formula	space group	case	method	remark	defect formation enthalpy ΔHf [eV]
monoclinic Ti2Pt2S3Se5	#6	neutral S-site vacancy (site 2 of 3), supercell size: 24 atoms, reference: pure elements	rVV10	-	1.85
L21 TiMn2Al	-	neutral Ti-on-Al antisite, supercell size: 32 atoms, reference: pure elements	N12	doubtful: it includes the strain energy of another functional's geometry	0.46
SrNiTeO6	P312	neutral Sr interstitial, 27-atom cell, from the pure elements	optB86b-vdW	doubtful: it includes the strain energy of another functional's geometry	-2.31
rhombohedral ScZr4Se8	#166	neutral interstitial Ar, supercell size: 26 atoms, reference: pure elements	r²SCAN	-	2.67